r2SCAN+D3(BJ) gives SiSe₂ (silicon diselenide) [Ibam] (under uniaxial strain of -3.6% in the [001] direction, other dimensions fixed) a conduction-band effective mass of 0.66 mₑ.